compound; case; theory; remark; result
amorphous HfO2 with 6.7 OH per nm²; "reaction C8H11O3Si* + H* → C8H12O3Si at a full inhibitor layer of trimethoxy(phenyl)silane (bound by SiPh(OMe)3 + H* → SiC8H11O2* + CH4O; 2.5 per nm²), 1.19 nm² cell"; optB88-vdW//r2SCAN+rVV10; "r2SCAN+rVV10 missed its lab check on layers' densities and losses; an unconfirmed saddle; one patch of a glass that a learned potential made"; activation barrier 1.14 eV
clean (100) surface of TiN; "reaction [C4H9S]* + TiBr4 → Br* + [C4H9S]TiBr3 at a full inhibitor layer of butanethiol (bound by BuSH → C4H9S* + ½ H2; 5.6 per nm²), simulation cell cross-section 1.78 nm²"; rev-vdW-DF2//r2SCAN+rVV10; "not checked against measurements; a higher saddle may lie on the way; from a constrained structure, not a true saddle; the reference layer relaxed to a lower form; the top may be a constrained point on the way into the layer"; transition-state energy (relative to the separated reactants) 2.86 eV